Computed values

Cu1 O2 Zn1 [P3m1]
functional: SevenNet-l3i5 (machine-learned potential)
elastic modulus C$_{44}$: 16.11 GPa
Poisson's ratio from the Hill-averaged bulk and shear moduli: 0.435